Q: What does PET-MAD-S 1.6 (machine-learned potential) give for Mg4Pd3In [P4/mmm, tetragonal]?
A: The arithmetic mean of the Voigt and Reuss shear moduli is 29.49 GPa, the VRH Young's modulus is 78.72 GPa, the elastic stiffness coefficient c11 is 131.3 GPa, the elastic stiffness coefficient c12 is 40.90 GPa, the elastic stiffness coefficient c13 is 73.75 GPa and the elastic stiffness coefficient c33 is 82.19 GPa.

Task: estimate the SevenNet-0 (machine-learned potential) result for ordered LaSb0.8As0.2 [Immm, orthorhombic].
Answer: arithmetic mean of the Voigt and Reuss shear moduli 21.46 GPa, VRH Young's modulus 56.43 GPa, isotropic Poisson ratio (VRH) 0.315, polycrystalline longitudinal sound velocity 3.596 km s⁻¹, S-wave velocity of the polycrystalline material 1.869 km s⁻¹ and ΘD (elastic) 192.3 K

Task: estimate the PET-OMat-S (machine-learned potential) result for Ru2Co3Si10 [R-3m, rhombohedral].
Answer: arithmetic mean of the Voigt and Reuss shear moduli 49.74 GPa, VRH Young's modulus 134.8 GPa, elastic stiffness coefficient c11 208.3 GPa, elastic stiffness coefficient c12 109.1 GPa, elastic stiffness coefficient c13 136.9 GPa and elastic stiffness coefficient c33 225.3 GPa

Q: What does r2SCAN give for PbPdPt2O6 [Cmmm, orthorhombic]?
A: The arithmetic mean of the Voigt and Reuss shear moduli is 57.19 GPa, the VRH Young's modulus is 156.3 GPa, the isotropic Poisson ratio (VRH) is 0.366, the polycrystalline longitudinal sound velocity is 5.058 km s⁻¹, the S-wave velocity of the polycrystalline material is 2.324 km s⁻¹ and the ΘD (elastic) is 335.6 K.

Q: What does MACE-MPA-0 (machine-learned potential) give for Mg3MnO4 [Cmmm, orthorhombic] (remark: not the ground state)?
A: The arithmetic mean of the Voigt and Reuss shear moduli is 89.52 GPa, the VRH Young's modulus is 224.4 GPa, the isotropic Poisson ratio (VRH) is 0.253, the polycrystalline longitudinal sound velocity is 8.360 km s⁻¹, the S-wave velocity of the polycrystalline material is 4.804 km s⁻¹ and the ΘD (elastic) is 730.9 K.

Q: What does MEAM (force field) give for Ni7Cu2 [P-31m]?
A: The arithmetic mean of the Voigt and Reuss shear moduli is 82.58 GPa, the VRH Young's modulus is 214.5 GPa, the elastic stiffness coefficient c11 is 313.6 GPa, the elastic stiffness coefficient c12 is 122.5 GPa, the elastic stiffness coefficient c13 is 97.16 GPa and the elastic stiffness coefficient c33 is 337.5 GPa.

Task: estimate the SevenNet-l3i5 (machine-learned potential) result for Cu3FePdNi3 [P4mm, tetragonal].
Answer: arithmetic mean of the Voigt and Reuss shear moduli 45.50 GPa, VRH Young's modulus 122.8 GPa, elastic stiffness coefficient c11 213.1 GPa, elastic stiffness coefficient c12 87.56 GPa, elastic stiffness coefficient c13 128.5 GPa and elastic stiffness coefficient c33 134.8 GPa

Task: estimate the MACE-MPA-0 (machine-learned potential) result for TlAlPAs [Cm, monoclinic].
Answer: arithmetic mean of the Voigt and Reuss shear moduli 22.11 GPa, VRH Young's modulus 59.67 GPa, isotropic Poisson ratio (VRH) 0.349, polycrystalline longitudinal sound velocity 4.156 km s⁻¹, S-wave velocity of the polycrystalline material 2.001 km s⁻¹ and ΘD (elastic) 228.0 K

Task: estimate the Stillinger-Weber (force field) result for ordered Zn0.6Hg0.4Se0.2Te0.8 [R3m, rhombohedral].
Answer: arithmetic mean of the Voigt and Reuss shear moduli 17.71 GPa, VRH Young's modulus 47.45 GPa, elastic stiffness coefficient c11 71.57 GPa, elastic stiffness coefficient c12 36.80 GPa, elastic stiffness coefficient c13 36.34 GPa and elastic stiffness coefficient c33 81.94 GPa

Task: estimate the MACE-MPA-0 (machine-learned potential) result for MnPt2 [Pnma, orthorhombic].
Answer: arithmetic mean of the Voigt and Reuss shear moduli 74.52 GPa, VRH Young's modulus 198.8 GPa, isotropic Poisson ratio (VRH) 0.334, polycrystalline longitudinal sound velocity 4.294 km s⁻¹, S-wave velocity of the polycrystalline material 2.146 km s⁻¹ and ΘD (elastic) 289.2 K

Q: What does PET-MAD-S 1.6 (machine-learned potential) give for La2Rh2PdGe3 [Amm2, orthorhombic]?
A: The arithmetic mean of the Voigt and Reuss shear moduli is 45.63 GPa, the VRH Young's modulus is 118.9 GPa, the isotropic Poisson ratio (VRH) is 0.303, the polycrystalline longitudinal sound velocity is 4.386 km s⁻¹, the S-wave velocity of the polycrystalline material is 2.333 km s⁻¹ and the ΘD (elastic) is 285.9 K.

Task: estimate the EAM (force field) result for TiAg4Cu5 [P3m1, trigonal].
Answer: arithmetic mean of the Voigt and Reuss shear moduli 31.08 GPa, VRH Young's modulus 85.26 GPa, elastic stiffness coefficient c11 151.7 GPa, elastic stiffness coefficient c12 100.2 GPa, elastic stiffness coefficient c13 77.40 GPa and elastic stiffness coefficient c33 183.9 GPa

Task: estimate the HSE06 result for Ca8Rh [Fm-3m, cubic].
Answer: arithmetic mean of the Voigt and Reuss shear moduli 8.29 GPa, VRH Young's modulus 21.59 GPa, elastic stiffness coefficient c11 24.48 GPa, elastic stiffness coefficient c12 15.02 GPa, elastic stiffness coefficient c44 12.07 GPa and isotropic Poisson ratio (VRH) 0.302

Q: What does SevenNet-0 (machine-learned potential) give for Pb2SnMgTe4 [R-3m]?
A: The arithmetic mean of the Voigt and Reuss shear moduli is 20.55 GPa, the VRH Young's modulus is 52.63 GPa, the elastic stiffness coefficient c11 is 61.46 GPa, the elastic stiffness coefficient c12 is 21.69 GPa, the elastic stiffness coefficient c13 is 33.07 GPa and the elastic stiffness coefficient c33 is 62.95 GPa.

Task: estimate the MACE-MPA-0 (machine-learned potential) result for Ti3Ru2Tl3 [P-62m, hexagonal].
Answer: arithmetic mean of the Voigt and Reuss shear moduli 43.61 GPa, VRH Young's modulus 116.2 GPa, elastic stiffness coefficient c11 174.2 GPa, elastic stiffness coefficient c12 110.2 GPa, elastic stiffness coefficient c13 64.59 GPa and elastic stiffness coefficient c33 212.8 GPa

Q: What does PBEsol give for RbClF [I4/mmm]?
A: The arithmetic mean of the Voigt and Reuss shear moduli is 9.11 GPa, the VRH Young's modulus is 23.98 GPa, the elastic stiffness coefficient c11 is 33.52 GPa, the elastic stiffness coefficient c12 is 15.66 GPa and the elastic stiffness coefficient c13 is 10.00 GPa.

Task: estimate the PET-MAD-S 1.6+D3(BJ) (machine-learned potential) result for MgY2Te4 [R-3m, rhombohedral] (on the lattice of MgBi2Te4).
Answer: arithmetic mean of the Voigt and Reuss shear moduli 17.02 GPa, VRH Young's modulus 42.47 GPa, elastic stiffness coefficient c11 68.64 GPa, elastic stiffness coefficient c12 16.58 GPa, elastic stiffness coefficient c13 13.03 GPa and elastic stiffness coefficient c33 39.74 GPa

Q: What does PET-OMat-S (machine-learned potential) give for ZrCuGe [I4/mmm, tetragonal]?
A: The arithmetic mean of the Voigt and Reuss shear moduli is 71.05 GPa, the VRH Young's modulus is 179.5 GPa, the elastic stiffness coefficient c11 is 201.7 GPa, the elastic stiffness coefficient c12 is 105.0 GPa, the elastic stiffness coefficient c13 is 70.80 GPa and the elastic stiffness coefficient c33 is 240.4 GPa.

Task: estimate the SevenNet-l3i5 (machine-learned potential) result for ordered Mg0.25Zn0.75S0.5Se0.5 [R3m, rhombohedral].
Answer: arithmetic mean of the Voigt and Reuss shear moduli 21.29 GPa, VRH Young's modulus 57.12 GPa, elastic stiffness coefficient c11 95.39 GPa, elastic stiffness coefficient c12 45.58 GPa, elastic stiffness coefficient c13 38.69 GPa and elastic stiffness coefficient c33 103.3 GPa

Q: What does r2SCAN give for RbCuMgS2 [Cmme]?
A: The arithmetic mean of the Voigt and Reuss shear moduli is 10.53 GPa, the VRH Young's modulus is 27.86 GPa, the isotropic Poisson ratio (VRH) is 0.323, the polycrystalline longitudinal sound velocity is 3.522 km s⁻¹ and the S-wave velocity of the polycrystalline material is 1.801 km s⁻¹.

Task: estimate the PET-OMat-S (machine-learned potential) result for SnV2Te4 [C2/m, monoclinic].
Answer: arithmetic mean of the Voigt and Reuss shear moduli 22.50 GPa, VRH Young's modulus 55.14 GPa, isotropic Poisson ratio (VRH) 0.226, polycrystalline longitudinal sound velocity 3.104 km s⁻¹, S-wave velocity of the polycrystalline material 1.848 km s⁻¹ and ΘD (elastic) 204.8 K

Task: estimate the PET-MAD-S 1.6 (machine-learned potential) result for Mg3RuPd2InGa2 [Amm2, orthorhombic].
Answer: arithmetic mean of the Voigt and Reuss shear moduli 36.16 GPa, VRH Young's modulus 95.90 GPa, isotropic Poisson ratio (VRH) 0.326, polycrystalline longitudinal sound velocity 4.462 km s⁻¹, S-wave velocity of the polycrystalline material 2.266 km s⁻¹ and ΘD (elastic) 295.2 K

Task: estimate the SevenNet-l3i5 (machine-learned potential) result for CrRu2Ni9 [P4/mmm].
Answer: arithmetic mean of the Voigt and Reuss shear moduli 81.86 GPa, VRH Young's modulus 219.9 GPa, elastic stiffness coefficient c11 306.9 GPa, elastic stiffness coefficient c12 198.2 GPa, elastic stiffness coefficient c13 200.3 GPa and elastic stiffness coefficient c33 291.2 GPa

Q: What does PBEsol give for PbFCl-type ZrOS?
A: The arithmetic mean of the Voigt and Reuss shear moduli is 96.55 GPa, the VRH Young's modulus is 246.3 GPa, the elastic stiffness coefficient c11 is 293.7 GPa, the elastic stiffness coefficient c12 is 137.7 GPa and the elastic stiffness coefficient c13 is 117.5 GPa.